Relaxed structures from a DFT study of interstitial O in Mg3CdTe4 (P-43m)

They can include metastable forms and reference structures, such as a clean host or a free molecule. Learned potentials proposed many of the starting structures, and made any amorphous part.

A periodic cell (Cd6Mg18OTe24, charge -1, net moment 1 μB), relaxed in DD-RSH-CAM with forces of up to 0.14 eV/Å left:
49
Lattice="6.4584 -6.4584 6.4584 6.4584 -6.4584 -6.4584 6.4584 12.9167 0" pbc="T T T"
Te 7.796 -4.75 -4.811
Te 11.188 -1.365 -4.787
Te 8.092 1.697 -4.781
Te 11.152 4.803 -4.816
Mg 10.176 -5.934 -3.649
Mg 12.915 3.351 -3.195
Mg 9.623 6.515 -3.244
Mg 6.388 -3.095 -3.078
Mg 9.582 0.087 -3.075
Te 8.182 -7.877 -1.824
Te 14.349 -1.75 -1.808
Te 4.802 1.659 -1.763
Te 17.62 1.624 -1.621
Te 11.288 1.734 -1.611
Te 8.074 4.872 -1.588
Te 11.214 8.113 -1.617
Te 8.057 11.298 -1.591
Te 7.976 -1.5 -1.468
Te 11.252 -4.794 -1.343
Mg 9.582 -9.571 -0.094
Cd 6.509 -6.436 -0.078
Mg 15.998 -3.16 -0.086
Cd 12.936 -0.024 -0.092
Cd 19.225 -0.037 -0.004
Cd 6.453 6.565 0.02
Mg 9.656 9.69 0.048
Cd 12.929 -6.492 0.136
Mg 9.605 -3.117 0.09
Mg 9.719 3.295 0.054
Cd 6.168 0.315 0.362
Mg 3.736 2.734 0.562
Te 14.514 1.69 1.581
Te 11.299 4.925 1.645
Te 11.194 -8.12 1.667
Te 8.054 -4.805 1.677
Te 4.842 -1.8 1.736
Te 11.29 -1.562 1.67
Te 8.279 1.638 1.734
O 4.8 1.668 1.725
Te 8.064 8.154 1.696
Mg 5.941 2.762 2.809
Mg 9.632 -6.458 3.227
Mg 12.915 -3.163 3.228
Mg 12.895 3.271 3.204
Mg 9.573 6.412 3.265
Mg 6.489 -3.295 3.38
Mg 9.729 -0.052 3.38
Te 11.269 1.726 4.844
Te 8.151 -1.735 5.053

A periodic cell (Cd6Mg18OTe24, charge -2), relaxed in DD-RSH-CAM:
49
Lattice="6.4584 -6.4584 6.4584 6.4584 -6.4584 -6.4584 6.4584 12.9167 0" pbc="T T T"
Te 7.824 -4.788 -4.755
Te 8.08 1.677 -4.79
Te 11.185 4.8 -4.798
Te 11.223 -1.369 -4.749
Mg 10.15 -5.913 -3.668
Mg 12.937 3.346 -3.156
Mg 9.639 6.5 -3.229
Mg 6.406 -3.123 -3.102
Mg 9.592 0.079 -3.086
Te 8.201 -7.931 -1.756
Te 14.388 -1.74 -1.765
Te 4.795 1.665 -1.77
Te 17.652 1.642 -1.626
Te 11.283 1.729 -1.594
Te 8.058 4.871 -1.598
Te 11.216 8.105 -1.603
Te 7.967 -1.499 -1.484
Te 11.265 -4.804 -1.353
Cd 6.522 -6.456 -0.069
Mg 16.02 -3.165 -0.053
Cd 12.937 -0.034 -0.073
Mg 16.056 3.315 -0.053
Cd 12.983 -6.551 0.04
Cd 19.256 0.003 0.024
Mg 9.703 3.299 0.049
Cd 6.426 6.561 0.027
Mg 9.654 9.701 0.041
Mg 9.606 -3.128 0.055
Cd 6.157 0.318 0.332
Mg 3.665 2.784 0.545
Te 14.511 1.671 1.619
Te 11.216 -8.109 1.666
Te 8.039 -4.786 1.674
Te 4.823 -1.777 1.71
Te 11.262 -1.554 1.668
O 4.76 1.702 1.694
Te 8.248 1.661 1.706
Te 11.283 4.921 1.654
Te 8.063 8.153 1.692
Mg 5.913 2.774 2.79
Mg 9.636 -6.444 3.205
Mg 12.899 -3.173 3.205
Mg 12.883 3.27 3.219
Mg 9.58 6.43 3.292
Mg 6.507 -3.201 3.381
Mg 9.638 -0.058 3.368
Te 11.248 1.71 4.829
Te 14.509 4.852 4.856
Te 8.225 -1.774 5.017

A periodic cell (Cd6Mg18OTe24, charge -1, net moment 1 μB), relaxed in DD-RSH-CAM with forces of up to 0.19 eV/Å left:
49
Lattice="6.4584 -6.4584 6.4584 6.4584 -6.4584 -6.4584 6.4584 12.9167 0" pbc="T T T"
Te 7.775 -4.893 -4.815
Te 11.326 -1.322 -4.811
Te 11.166 4.802 -4.85
Mg 9.936 -6.096 -3.476
Mg 9.639 6.501 -3.265
Mg 6.344 -3.195 -3.219
Mg 9.673 0.142 -3.2
Mg 6.356 3.253 -3.15
Mg 12.923 3.361 -3.214
Te 8.199 -7.918 -1.769
Te 14.385 -1.742 -1.785
Te 8.106 -1.632 -1.707
Te 17.615 1.661 -1.673
Te 11.291 1.748 -1.609
Te 8.071 4.861 -1.639
Te 11.204 8.115 -1.62
Te 4.788 1.666 -1.484
Te 11.28 -4.809 -1.322
Cd 6.514 -6.422 -0.078
Mg 15.996 -3.197 -0.05
Cd 12.909 -0.04 -0.086
Cd 6.472 6.621 -0.099
Mg 9.606 -9.594 -0.048
Cd 13.078 -6.655 0.029
Mg 3.22 -3.173 0.032
Cd 6.506 -0.022 0.017
Mg 9.675 3.288 0.04
Mg 9.591 -3.12 0.093
Mg 3.672 2.776 0.895
Te 4.875 -1.666 1.646
Te 8.149 1.618 1.635
Te 14.504 1.663 1.577
Te 11.276 4.927 1.608
Te 8.058 8.186 1.64
Te 11.186 -8.034 1.661
Te 8.043 -4.779 1.686
Te 14.453 -4.768 1.672
Te 11.258 -1.572 1.678
O 4.614 1.844 2.408
Mg 6.097 2.985 2.975
Mg 12.874 3.273 3.166
Mg 9.564 6.448 3.219
Mg 9.665 -6.36 3.302
Mg 9.604 -0.043 3.33
Mg 6.477 -3.173 3.35
Te 11.213 1.731 4.773
Te 14.521 4.83 4.801
Te 8.268 -1.824 4.979
Cd 12.752 6.408 6.355

A periodic cell (Cd6Mg18OTe24, charge +2, net moment 2 μB), relaxed in DD-RSH-CAM with forces of up to 0.20 eV/Å left:
49
Lattice="6.4584 -6.4584 6.4584 6.4584 -6.4584 -6.4584 6.4584 12.9167 0" pbc="T T T"
O 8.156 -3.906 -4.951
Te 11.237 4.699 -4.77
Te 11.274 -1.512 -4.746
Te 7.963 1.666 -4.678
Mg 6.839 -3.233 -3.617
Mg 12.986 3.136 -3.258
Mg 9.718 6.44 -3.198
Mg 9.701 0.111 -3.138
Mg 6.349 3.295 -3.093
Mg 10.091 -6.858 -2.85
Te 5.097 -4.818 -1.906
Te 11.223 -4.709 -1.666
Te 1.736 -1.728 -1.656
Te 8.073 -1.612 -1.694
Te 14.537 -1.618 -1.602
Te 11.328 1.692 -1.571
Te 17.699 1.663 -1.612
Te 14.562 4.728 -1.596
Te 8.09 4.832 -1.604
Te 4.481 1.698 -1.302
Mg 9.861 9.465 -0.157
Cd 6.467 -6.447 -0.043
Cd 12.827 -6.326 0.037
Mg 9.617 -3.155 0.019
Cd 6.479 0.04 -0.04
Mg 9.698 3.267 0.03
Cd 6.44 6.488 -0.025
Mg 16.005 -3.279 0.063
Cd 12.887 -0.021 0.056
Mg 16.123 3.208 0.132
Mg 2.886 3.617 0.316
Te 2.192 0.737 1.112
Te 4.858 -1.738 1.536
Te 8.108 -4.842 1.63
Te 8.072 1.664 1.62
Te 11.295 4.88 1.645
Te 8.166 8.09 1.551
Te 11.318 -8.085 1.666
Te 11.218 -1.641 1.701
Te 14.54 1.613 1.727
Mg 9.721 -6.421 3.233
Mg 9.642 0.043 3.239
Mg 12.79 3.165 3.205
Mg 6.474 3.288 3.2
Mg 9.643 6.453 3.224
Mg 6.518 -3.306 3.269
Te 7.956 -1.523 4.818
Te 11.196 1.66 4.873
Cd 12.535 6.058 6.141

A periodic cell (Cd6Mg18OTe24), relaxed in HSE06 with forces of up to 0.13 eV/Å left:
49
Lattice="6.4584 -6.4584 6.4584 6.4584 -6.4584 -6.4584 6.4584 12.9167 0" pbc="T T T"
Te 8.392 -5.543 -5.108
O 8.061 -3.582 -4.816
Te 11.29 -1.571 -4.788
Te 8.039 1.609 -4.786
Te 11.219 4.704 -4.806
Mg 6.736 -3.092 -3.494
Mg 12.951 3.17 -3.254
Mg 9.691 0.031 -3.177
Mg 6.422 3.221 -3.178
Mg 9.748 6.455 -3.208
Mg 9.84 -6.681 -3.007
Te 5.035 -4.771 -1.831
Te 11.245 -4.76 -1.636
Te 8.063 -1.56 -1.587
Te 14.553 -1.645 -1.642
Te 17.737 1.633 -1.619
Te 11.303 1.652 -1.603
Te 14.534 4.714 -1.554
Te 8.113 4.834 -1.64
Te 4.698 1.809 -1.518
Mg 3.336 -3.319 -0.116
Cd 6.45 -6.436 -0.037
Cd 12.858 -6.426 -0.009
Mg 16.079 -3.299 -0.005
Mg 9.633 -3.189 0.022
Cd 12.909 -0.035 -0.001
Cd 6.343 0.081 -0.026
Mg 9.673 3.238 0.017
Cd 6.457 6.453 -0.025
Mg 16.159 3.191 0.09
Mg 2.945 3.384 0.283
Te 8.109 -4.862 1.636
Te 4.85 -1.718 1.611
Te 11.277 -1.644 1.645
Te 8.072 1.629 1.627
Te 11.287 4.849 1.622
Te 8.145 8.084 1.568
Te 11.255 -8.043 1.655
Te 14.558 1.559 1.651
Mg 6.501 -3.27 3.227
Mg 9.677 -0.001 3.222
Mg 6.457 3.242 3.203
Mg 12.906 3.187 3.174
Mg 9.681 6.459 3.227
Mg 9.723 -6.398 3.314
Te 8.037 -1.59 4.819
Te 11.27 1.631 4.812
Te 14.582 4.73 4.762
Cd 12.726 6.211 6.31

A periodic cell (Cd6Mg18OTe24), relaxed in DD-RSH-CAM:
49
Lattice="6.4584 -6.4584 6.4584 6.4584 -6.4584 -6.4584 6.4584 12.9167 0" pbc="T T T"
Te 8.383 -5.521 -5.092
O 8.054 -3.596 -4.816
Te 11.282 -1.578 -4.781
Te 8.045 1.616 -4.78
Te 11.22 4.702 -4.803
Mg 6.747 -3.092 -3.508
Mg 12.952 3.17 -3.254
Mg 9.693 0.034 -3.174
Mg 6.42 3.22 -3.174
Mg 9.751 6.456 -3.209
Mg 9.84 -6.677 -3.014
Te 5.035 -4.764 -1.84
Te 11.241 -4.758 -1.64
Te 8.069 -1.568 -1.596
Te 14.556 -1.65 -1.647
Te 17.73 1.637 -1.626
Te 11.301 1.657 -1.605
Te 14.542 4.712 -1.562
Te 8.118 4.829 -1.644
Te 4.691 1.816 -1.518
Mg 3.338 -3.319 -0.118
Cd 6.451 -6.436 -0.041
Cd 12.86 -6.421 -0.007
Mg 16.082 -3.296 -0.003
Mg 9.633 -3.191 0.022
Cd 12.91 -0.036 0.001
Cd 6.345 0.08 -0.031
Mg 9.674 3.237 0.019
Cd 6.454 6.449 -0.026
Mg 16.158 3.192 0.089
Mg 2.928 3.386 0.3
Te 8.113 -4.858 1.641
Te 4.847 -1.722 1.613
Te 11.271 -1.649 1.65
Te 8.076 1.629 1.631
Te 11.285 4.844 1.626
Te 8.148 8.087 1.57
Te 11.256 -8.048 1.657
Te 14.564 1.565 1.656
Mg 6.498 -3.271 3.226
Mg 9.676 -0.004 3.225
Mg 6.457 3.239 3.205
Mg 12.908 3.188 3.176
Mg 9.679 6.458 3.224
Mg 9.728 -6.397 3.313
Te 8.039 -1.597 4.821
Te 11.265 1.634 4.809
Te 14.589 4.729 4.758
Cd 12.73 6.215 6.305

A periodic cell (Cd6Mg18OTe24, charge +1, atomic moments summing to 0.6 μB), relaxed in r2SCAN+rVV10 with forces of up to 0.10 eV/Å left:
49
Lattice="6.4584 -6.4584 6.4584 6.4584 -6.4584 -6.4584 6.4584 12.9167 0" pbc="T T T"
Te 7.919 -4.51 -5.666
Te 8.117 1.583 -4.823
Te 11.321 4.871 -4.798
Te 11.35 -1.626 -4.713
O 8.043 -4.877 -3.718
Mg 6.537 3.234 -3.267
Mg 9.671 -0.007 -3.166
Mg 12.968 3.25 -3.201
Mg 9.678 6.466 -3.191
Mg 9.394 -6.168 -3.076
Mg 12.948 -3.3 -3.133
Mg 6.741 -3.588 -2.939
Te 4.904 1.574 -1.719
Te 14.56 -1.651 -1.576
Te 11.296 1.655 -1.642
Te 8.102 4.81 -1.604
Te 8.101 -8.087 -1.544
Te 11.293 -4.861 -1.525
Te 8.135 -1.656 -1.533
Te 11.25 8.031 -1.502
Mg 3.614 3.511 -0.249
Mg 3.245 -3.166 0.044
Cd 12.914 0.027 -0.005
Mg 9.696 3.208 0.011
Cd 6.467 6.462 0.006
Mg 9.739 -9.688 0.062
Cd 12.906 -6.562 0.087
Mg 9.748 -3.224 0.101
Mg 16.168 -3.232 0.05
Cd 6.436 -0.04 0.062
Cd 12.9 6.386 0.108
Te 8.076 1.623 1.638
Te 14.574 1.622 1.643
Te 8.078 8.127 1.6
Te 8.072 -4.818 1.675
Te 11.33 -1.602 1.682
Te 4.604 -1.403 1.721
Te 11.255 4.756 1.7
Te 11.505 -8.346 1.781
Mg 6.34 -3.14 3.109
Mg 9.733 -6.506 3.152
Mg 9.684 0.017 3.211
Mg 12.905 3.152 3.236
Mg 9.578 6.407 3.16
Te 11.145 8.146 4.658
Te 8.12 -8.115 4.76
Te 8.052 -1.664 4.773
Te 11.259 1.606 4.862
Cd 12.628 6.301 6.118
